DFT results

## Sc2N, (001) film, thickness ≈ 7 Å, Ga substituted for the outermost Sc
PBEsol results
computed E_gap: 0.00 eV

## orthorhombic Ce2Si7 (space group Cmmm), (110)-oriented surface, 17.1 Å thin film
HSE06 results
computed E_gap: 0.00 eV

## monoclinic K2AgAuS2 (space group C2/m), (010)-oriented surface, 12.6 Å thin film
HSE06 results
computed E_gap: 3.01 eV

## tetragonal ordered MgSn0.5Si0.5P2 (space group I-4), (100)-oriented surface, 5.8 Å thin film
HSE06 results
computed E_gap: 1.51 eV

## Zn2SnO4 (space group Cmmm), (110) surface, 4.8 Å film
GW (G0W0@r²SCAN) results
computed E_gap: 4.45 eV

## RbICl (space group P-1), (100) surface, 4.6 Å film
PBEsol results
computed E_gap: 2.00 eV

## tetragonal Cs2VF4 (space group I4/mmm), (001)-oriented surface, 14.6 Å thin film
vdW-DF-C09 results
remark: not the ground state; doubtful
computed E_gap: 0.62 eV

## trigonal NiCuSb2 (space group P-3m1), (10-10)-oriented surface, 10.5 Å thin film
PBEsol results
computed E_gap: 0.00 eV